compound  symmetry  method  bulk modulus B [GPa]
rhombohedral AsClSr2  R-3m  DFT-PBEsol  31